Calculated properties

When CrNbSe5 (P21/m, No. 11) is calculated with r2SCAN+rVV10, the exfoliation energy is 27.4 meV/Å², the exfoliation energy is 72 meV/atom, the layer states at Fermi level is 0.23 per eV per atom, the layer band overlap is 0.37 eV and the layer work function is 4.92 eV.
We ran r2SCAN+rVV10 with HSE06 band edges on a Se(As) center in As3Ge3Rb (Pnma, No. 62) (4c position, (x, y, z) = (0.12, 0.25, 0.42)) and found that its zero phonon line (hole capture at charge -1) is 0.66 eV, its relaxation energy (hole capture at charge -1) is 0.39 eV, its mean phonon energy (hole capture at charge -1) is 12 meV, its lower bound on the Huang Rhys factor (hole capture at charge -1) is 33.6 and its classical barrier to nonradiative capture (hole capture at charge -1) is 0.04 eV.
We ran HSE on a (001) slab of CrI3Rb (C2/c, No. 15) (Rb termination above 2 I, from the bulk band edges) and found that its ionization energy is 5.42 eV.
When a Cu(i) center in palladium selenite (PdSeO3) (C2/m, No. 12) (at the chemical potentials of the host's decomposition phases) is calculated with r2SCAN+rVV10 with HSE06 band edges (remark: further charges may be stable), the formation energy with Fermi level in mid gap is 1.81 eV.
We ran r2SCAN with HSE06 band edges on a Zr(La) center in strontium lanthanum gallate (SrLaGaO4) (I4mm, No. 107) (remark: further charges may be stable) and found that its zero phonon line (hole capture at charge 0) is 4.23 eV, its relaxation energy (hole capture at charge 0) is 1.27 eV, its mean phonon energy (hole capture at charge 0) is 44 meV, its classical barrier to nonradiative capture (hole capture at charge 0) is 1.72 eV, its emission peak if radiative (hole capture at charge 0) is 2.95 eV and its emission width at 300 K (hole capture at charge 0) is 0.67 eV.
We ran r2SCAN+rVV10 on the (211) surface of BaSe (Pm-3m) (ending in BaSe over BaSe) and found that its surface energy is 0.59 J/m².
When a (10-10) slab of BaPt5 (P6/mmm, No. 191) (half a layer of BaPt termination above Pt) is calculated with r²SCAN, the surface energy is 1.48 J/m².
When the dilute limit of Cu doping in beta-molybdenum diboride is calculated with r²SCAN (remark: it replaces Mo), the heat of solution at saturation is 1.11 eV and the change of volume is -0.7 Å³ per solute atom.